ZnSiN2 (P3m1, trigonal), (0001) biaxial strain, ε = +2.4% by PBEsol -> (0001) out-of-plane strain -1.075 %
Ti4Pt3NiGe4 (R3m, rhombohedral), (0001) biaxial strain, ε = +3% by r2SCAN -> (0001) out-of-plane strain -2.057 %
Zn2SSe (P3m1, trigonal), (0001) biaxial strain, ε = +1.5% by PBE -> (0001) out-of-plane strain -0.849 %
CrNi3 (R-3m), -1.2% biaxial strain in the (0001) plane by PBE -> (0001) out-of-plane strain 0.730 %
WMo3S3Se5 (P3m1, trigonal), (0001) biaxial strain, ε = -1.5% by PBE+D3(BJ) -> (0001) out-of-plane strain 0.560 %
MoReS3Se (P3m1), +1.5% biaxial strain in the (0001) plane by PBE+D3(BJ) -> (0001) out-of-plane strain -1.216 %
LaAgOS (P3m1, trigonal), (0001) biaxial strain, ε = -0.8% by PBE -> (0001) out-of-plane strain 0.247 %
TiNbAlC (P-3m1), -0.75% biaxial strain in the (0001) plane by PBEsol -> (0001) out-of-plane strain 0.448 %